GGA-PBEsol run on cubic cobalt monosilicide (CoSi) (space group P213), vanadium replacing Co (remark: it's magnetic in only some functionals) finished: V defect site moment along the supercell's total magnetic moment = 0.00 Bohr magnetons
GGA-PBEsol run on tetragonal copper dialuminide (CuAl2) (space group I4/mcm), vanadium replacing Cu (remark: it's magnetic in only some functionals) finished: V defect site moment along the supercell's total magnetic moment = 0.00 Bohr magnetons